Simulation summary

We ran transition-state theory on r²SCAN+rVV10 on the reaction Ta-O + CH3OH → Ta-OCH3 + H-O of one molecule with one Ta-O bond in amorphous Ta2O5 (at one 1.84 Å bond picked as typical, with the attacked Ta bonded to 6 O, and the leaving O to 2 Ta at an angle of 145° to the bond) (remark: not checked against measurements; a learned potential made the glass; other bonds change too; includes the molecule's move from another atom, where it may react more easily; rough, as the saddle's unstable mode wasn't resolved; the attacked bond doesn't fully break; a higher saddle may lie on the way; the search may have missed a lower form; no tunnelling or back reaction) and found that its log10 of the prefactor in s⁻¹ (including the zero-point term, 25 °C) is 12.5, its log10 of the prefactor in s⁻¹ (including the zero-point term, 400 °C) is 12.5 and its log10 of the prefactor in s⁻¹ (including the zero-point term, 900 °C) is 12.5.

When the reaction Si-O + HBr → Si-Br + H-O of one molecule with one Si-O bond in organosilicate glass (SiCOH) with one methyl group to three Si (modelled as Si30C10O55H30) (at one 1.62 Å bond picked for a low transition state, with the attacked Si bonded to 4 O, and the leaving O to 2 Si at an angle of 122° to the bond) is calculated with transition-state theory on r²SCAN+rVV10 (remark: not checked against measurements; the glass is a bond-switching model; rough, as the saddle's unstable mode wasn't resolved; the attacked bond doesn't fully break; no tunnelling or back reaction), the log10 of the prefactor in s⁻¹ (including the zero-point term, 900 °C) is 11.4.

When the reaction Si-C + HBr → Si-Br + H-C of one molecule with one Si-C bond in amorphous silicon oxycarbide with 9% C and no H (modelled as Si42C10O64) (at one 1.88 Å bond picked for a low transition state, with the attacked Si bonded to 2 O and 2 C, and the leaving C to 4 Si at angles of 87°, 109° and 139° to the bond) is calculated with transition-state theory on r²SCAN+rVV10 (remark: not checked against measurements; the glass is a bond-switching model; rough, as the saddle's unstable mode wasn't resolved; no tunnelling or back reaction), the log10 of the prefactor in s⁻¹ (including the zero-point term, 25 °C) is 11.2, the log10 of the rate constant in s⁻¹ (once the molecule is beside the bond, 400 °C) is -1.8, the log10 of the rate per bond in s⁻¹ (in equilibrium with the gas at 1 bar, 400 °C) is -5.5, the log10 of the prefactor in s⁻¹ (including the zero-point term, 400 °C) is 11.4, the log10 of the rate constant in s⁻¹ (once the molecule is beside the bond, 900 °C) is 3.8 and the log10 of the rate per bond in s⁻¹ (in equilibrium with the gas at 1 bar, 900 °C) is -0.9.

When the reaction P=O + H2 → P(H)-OH of one molecule with one P=O bond in borophosphosilicate glass (Si28B6P4O75, B:P:Si = 3:2:14) (at one 1.46 Å bond picked for a low transition state, with the attacked P bonded to O at 1.46, O at 1.55, O at 1.57 and O at 1.57 Å, and the double bond's O to 1 P) is calculated with transition-state theory on r²SCAN+rVV10 (remark: not checked against measurements; the glass is a bond-switching model; the highest of 2 saddles; rough, as the saddle's unstable mode wasn't resolved; a higher saddle may lie on the way; no tunnelling or back reaction), the log10 of the prefactor in s⁻¹ (including the zero-point term, 25 °C) is 10.0, the log10 of the rate constant in s⁻¹ (once the molecule is beside the bond, 400 °C) is 1.5, the log10 of the rate per bond in s⁻¹ (in equilibrium with the gas at 1 bar, 400 °C) is -6.5, the log10 of the prefactor in s⁻¹ (including the zero-point term, 400 °C) is 10.8, the log10 of the rate constant in s⁻¹ (once the molecule is beside the bond, 900 °C) is 5.6 and the log10 of the rate per bond in s⁻¹ (in equilibrium with the gas at 1 bar, 900 °C) is -1.3.

When the reaction Si-O + H2S → Si-SH + H-O of one molecule with one Si-O bond in Si2N2O with an amorphous structure (a single 1.63 Å bond, picked for its low TS energy, between the attacked Si (bound to 3 O, 1 N) and the leaving O (bound to 2 Si, bond angle 122°)) is calculated with transition-state theory on r²SCAN+rVV10 (remark: not checked against measurements; a learned potential made the glass; the attacked bond doesn't fully break; no tunnelling or back reaction), the log10 of the prefactor in s⁻¹ (including the zero-point term, 900 °C) is 12.9.

We ran transition-state theory on r²SCAN+rVV10 on the reaction Se-Se + H2 → Se-H + H-Se of one molecule with one Se-Se bond in GeSe2 with an amorphous structure (at one 2.31 Å bond picked for a low transition state and for a low product, with the attacked Se bonded to 1 Se and 1 Ge, and the leaving Se to 1 Se and 1 Ge at an angle of 100° to the bond) (remark: not checked against measurements; a learned potential made the glass; other bonds change too; the highest of 2 saddles; a higher saddle may lie on the way; no tunnelling or back reaction) and found that its log10 of the prefactor in s⁻¹ (including the zero-point term, 25 °C) is 10.4, its log10 of the rate constant in s⁻¹ (once the molecule is beside the bond, 400 °C) is 2.6, its log10 of the rate per bond in s⁻¹ (in equilibrium with the gas at 1 bar, 400 °C) is -0.2, its log10 of the prefactor in s⁻¹ (including the zero-point term, 400 °C) is 9.9, its log10 of the rate constant in s⁻¹ (once the molecule is beside the bond, 900 °C) is 5.5 and its log10 of the rate per bond in s⁻¹ (in equilibrium with the gas at 1 bar, 900 °C) is 2.7.

When the reaction Ge-Se + CH3OH → Ge-OCH3 + H-Se of one molecule with one Ge-Se bond in amorphous GeSe (at one 2.36 Å bond picked for a low transition state, with the attacked Ge bonded to 4 Se, and the leaving Se to 2 Ge at an angle of 97° to the bond) is calculated with transition-state theory on r²SCAN+rVV10 (remark: not checked against measurements; a learned potential made the glass; a higher saddle may lie on the way; no tunnelling or back reaction), the log10 of the prefactor in s⁻¹ (including the zero-point term, 25 °C) is 14.7, the log10 of the rate constant in s⁻¹ (once the molecule is beside the bond, 400 °C) is 3.7, the log10 of the rate per bond in s⁻¹ (in equilibrium with the gas at 1 bar, 400 °C) is 1.0, the log10 of the prefactor in s⁻¹ (including the zero-point term, 400 °C) is 13.2, the log10 of the rate constant in s⁻¹ (once the molecule is beside the bond, 900 °C) is 7.3 and the log10 of the rate per bond in s⁻¹ (in equilibrium with the gas at 1 bar, 900 °C) is 2.6.